Computed values

Q: What does r²SCAN give for Al5As2BiP2 (R3m) (-1% biaxial strain in the (0001) plane)?
A: The density of states N(E) averaged over approximately EF ± 0.2 eV is 0.063 states/eV per atom, the elastic strain energy is 2.272 meV atom⁻¹ and the mean in-plane stress σ∥ (positive = tensile) is -1.562 GPa.

Q: What does r2SCAN+SOC give for BiGaInN (Pmn21)?
A: The density of states N(E) averaged over approximately EF ± 0.2 eV is 0.131 states/eV per atom.

Q: What does MS1 give for BaGaLiPd (R3m)?
A: The density of states N(E) averaged over approximately EF ± 0.2 eV is 0.709 states/eV per atom and the mean carrier speed at the Fermi energy is 3.591 10⁵ m/s.

Task: estimate the r2SCAN+SOC result for Ga2In2NSb3 (P3m1).
Answer: density of states N(E) averaged over approximately EF ± 0.2 eV 0.129 states/eV per atom

Task: estimate the HSE result for GeW3 (Pm-3n).
Answer: density of states N(E) averaged over approximately EF ± 0.2 eV 0.343 states/eV per atom

Task: estimate the r2SCAN+rVV10 result for CuFeZn2 (P4/mmm).
Answer: density of states N(E) averaged over approximately EF ± 0.2 eV 0.405 states/eV per atom, mean carrier speed at the Fermi energy 6.102 10⁵ m/s, spin polarization P close to the Fermi level -30.77 % and maximum spin magnetic moment on a single atom 2.832 μB

Q: What does r²SCAN give for Ti3Co (P63/mmc)?
A: The density of states N(E) averaged over approximately EF ± 0.2 eV is 1.423 states/eV per atom.

Task: estimate the LDA result for Ag5Sr (P6/mmm) (+3% biaxial strain in the (11-20) plane, other dimensions held).
Answer: density of states N(E) averaged over approximately EF ± 0.2 eV 0.403 states/eV per atom

Q: What does HSE give for NbWRuC (P-6m2)?
A: The density of states N(E) averaged over approximately EF ± 0.2 eV is 0.445 states/eV per atom.

Task: estimate the optB88-vdW result for Au2InZn3 (P-4m2) (on the lattice of Au2InAl3).
Answer: density of states N(E) averaged over approximately EF ± 0.2 eV 0.355 states/eV per atom

Task: estimate the HSEsol result for Co3PtSi4 (R3) (on the lattice of Co3NiSi4).
Answer: density of states N(E) averaged over approximately EF ± 0.2 eV 0.295 states/eV per atom

Task: estimate the HSE result for AgBiMg (P4/nmm).
Answer: density of states N(E) averaged over approximately EF ± 0.2 eV 0.132 states/eV per atom, polycrystalline shear modulus in the Voigt-Reuss-Hill approximation 12.22 GPa, polycrystalline Young's modulus (Hill) 34.01 GPa, c11 88.18 GPa, c12 19.42 GPa and c13 45.68 GPa

Q: What does vdW-DF-cx give for CuGa4Pt (P4/mmm)?
A: The density of states N(E) averaged over approximately EF ± 0.2 eV is 0.315 states/eV per atom.

Task: estimate the rMS-RPBEl result for ordered Ta0.5Nb0.5Mo (Fm-3m) (remark: doubtful).
Answer: density of states N(E) averaged over approximately EF ± 0.2 eV 0.615 states/eV per atom

Task: estimate the vdW-DF2 result for Mo7Ti (Cmmm).
Answer: density of states N(E) averaged over approximately EF ± 0.2 eV 0.543 states/eV per atom

Task: estimate the LAK result for AsN2SbZr4 (P-6m2).
Answer: density of states N(E) averaged over approximately EF ± 0.2 eV 0.348 states/eV per atom

Q: What does LDA give for O4PbPt (P2/m)?
A: The density of states N(E) averaged over approximately EF ± 0.2 eV is 0.050 states/eV per atom.

Task: estimate the AM05 result for Au2In2MgSr (P-3m1).
Answer: density of states N(E) averaged over approximately EF ± 0.2 eV 0.389 states/eV per atom

Q: What does WC give for CaIrRh (Imma)?
A: The density of states N(E) averaged over approximately EF ± 0.2 eV is 0.965 states/eV per atom.

Task: estimate the r²SCAN result for Cu3ZnGa2 (P4/mmm).
Answer: density of states N(E) averaged over approximately EF ± 0.2 eV 0.212 states/eV per atom, directionally averaged bare plasma frequency 7.887 eV, intraband plasma energy for polarisation parallel to the basal plane 8.251 eV, c-axis Drude plasma frequency 7.104 eV, ρ0λ averaged over transport directions 10.29 10⁻¹⁶ Ω m² and basal-plane resistivity scaling figure of merit (ρ0λ) 9.325 10⁻¹⁶ Ω m²

Q: What does r²SCAN give for Ta2W4Mo (R-3m) (-0.8% uniaxial strain along [0001])?
A: The density of states N(E) averaged over approximately EF ± 0.2 eV is 0.376 states/eV per atom, the elastic strain energy is 0.824 meV atom⁻¹ and the axial stress under uniaxial loading (tensile positive) is -2.061 GPa.

Q: What does optB88-vdW give for AgCuMn2O4 (P-6m2) (remark: not the ground state)?
A: The density of states N(E) averaged over approximately EF ± 0.2 eV is 0.488 states/eV per atom, the spin polarization P close to the Fermi level is 80.50 % and the maximum spin magnetic moment on a single atom is 3.624 μB.

Task: estimate the r²SCAN result for AlSb2Ti6 (P-62m).
Answer: density of states N(E) averaged over approximately EF ± 0.2 eV 0.431 states/eV per atom

Task: estimate the HSEsol result for ZrNiCuAl (P-6m2).
Answer: density of states N(E) averaged over approximately EF ± 0.2 eV 0.492 states/eV per atom

Q: What does r2SCAN+SOC give for η-AuSn4 (Ccce) (-1.6% biaxial strain in the (010) plane)?
A: The density of states N(E) averaged over approximately EF ± 0.2 eV is 0.406 states/eV per atom and the mean in-plane stress σ∥ (positive = tensile) is -1.716 GPa.

Task: estimate the HSE12 result for V2MoPd (P4/nmm) (on the lattice of V2MoAu).
Answer: density of states N(E) averaged over approximately EF ± 0.2 eV 0.421 states/eV per atom

Q: What does HSE give for CdNiRhSn (F-43m)?
A: The density of states N(E) averaged over approximately EF ± 0.2 eV is 0.443 states/eV per atom, the mean carrier speed at the Fermi energy is 7.837 10⁵ m/s, the c11 is 150.4 GPa, the c12 is 153.7 GPa and the c44 is 59.28 GPa.

Q: What does r2SCAN+D3(BJ)-ATM give for F6KRh (R-3)?
A: The density of states N(E) averaged over approximately EF ± 0.2 eV is 0.704 states/eV per atom, the spin polarization P close to the Fermi level is -100 % and the maximum spin magnetic moment on a single atom is 1.105 μB.

Q: What does GGA-PBEsol give for AuCo2Cu (P4/mmm)?
A: The density of states N(E) averaged over approximately EF ± 0.2 eV is 1.125 states/eV per atom, the mean carrier speed at the Fermi energy is 2.587 10⁵ m/s, the spin polarization P close to the Fermi level is -77.43 %, the polycrystalline shear modulus in the Voigt-Reuss-Hill approximation is 72.42 GPa, the polycrystalline Young's modulus (Hill) is 193.4 GPa and the c11 is 255.3 GPa.

Task: estimate the LDA result for Al3AuRh2Zr3 (P-62m) (remark: doubtful: the average over energy may be far from the value at the Fermi level itself, and can even change the other way).
Answer: density of states N(E) averaged over approximately EF ± 0.2 eV 0.390 states/eV per atom

Q: What does optB86b-vdW give for BaCuMg (P4/nmm) (on the lattice of BaMgAu)?
A: The density of states N(E) averaged over approximately EF ± 0.2 eV is 0.810 states/eV per atom.

Task: estimate the rVV10 result for SeSnTe3Ti (P3m1).
Answer: density of states N(E) averaged over approximately EF ± 0.2 eV 0.863 states/eV per atom